1. Zn3SbI3 (Pm, monoclinic), As at the Sb position, on 1 of 4 sublattice sites: DFT-HSE06 (remark: doubtful: it includes the strain energy of another functional's geometry) energy of substitution -0.45 eV
2. β-Ta2N, O at the N position (site 2 of 2), on 1 of 9 sublattice sites: MACE-MPA-0 (machine-learned potential) energy of substitution 0.00 eV
3. SbSeCl, Br at the Cl position in a sheet, on 1 of 12 sublattice sites: r²SCAN+D3(BJ) energy of substitution 0.18 eV
4. Ba2NH (P-3m1, trigonal), C at the N position, on 1 of 9 sublattice sites: SevenNet-l3i5 (machine-learned potential) energy of substitution 3.23 eV